Computed values

r2SCAN+rVV10 gives the reaction MoO2Br* + H2 → MoHO2* + HBr on β-Si3N4(0001) with 6.0 OH and 6.0 NH per nm², carrying the product of O-H* + MoO2Br2 → O-MoO2Br* + HBr (simulation cell cross-section 1.50 nm²) (remark: not checked against measurements; the reference surface relaxed to a lower form; the slab has a lower form) an Ea from the adsorbed state of 1.40 eV, a transition-state energy relative to the separated reactants of 1.32 eV, a ΔE, separated reactants → adsorbed products of 1.15 eV, a reaction energy between isolated reactants and isolated products of 1.51 eV and a ΔE_des (gaseous product) of 0.36 eV. HSE06 on r2SCAN geometries gives an In atom (neighbours O at 2.03, 2.07, 2.09, 2.25 and 2.34 Å; nearest metal Ga at 3.22 Å; 5.47 Å from the defect) at an O vacancy holding one H (charge 0; as H on metal; the missing O was bonded to 1 Ga and 2 Zn; nearest metals Ga at 1.7 Å, Zn at 2.1 Å, In at 2.6 Å, Zn at 3.0 Å and Zn at 3.4 Å) in amorphous InGaZnO4 (a-InGaZnO4) (remark: a learned potential made the glass; this form is never the stable one in HSE06) a s-like net spin within the atom's PAW radius of 0.005 electrons, a p-electron spin moment of the atom within its PAW sphere of 0.002 electrons and a local d spin magnetization in the PAW sphere of 0.000 electrons.